{"compound": "Sc3AlN4", "space_group": "Pmmm", "method": "GGA-PBE", "mean atomic volume [Å³/atom]": 10.9}
{"compound": "Al2NiCo", "space_group": "Pmc21, No. 26", "method": "GGA-PBEsol", "mean atomic volume [Å³/atom]": 11.8}